| Compound | Symmetry | Method | Result |
|---|---|---|---|
| Bi₁₄WO₂₄ | No. 87 | r²SCAN | 11 component of the elastic stiffness tensor in Voigt notation 96.9 GPa; 12 component of the elastic stiffness tensor in Voigt notation 15.0 GPa; 13 component of the elastic stiffness tensor in Voigt notation 38.7 GPa; 33 component of the elastic stiffness tensor in Voigt notation 104 GPa; 44 component of the elastic stiffness tensor in Voigt notation 30.2 GPa; 16 component of the elastic stiffness tensor in Voigt notation -10.7 GPa |
| CuC₂N₈·H₂O | No. 15 | r²SCAN | electron effective mass in a direction tilted 2 degrees from the c axis 9.8 m_0; me*[010] 29 m_0 |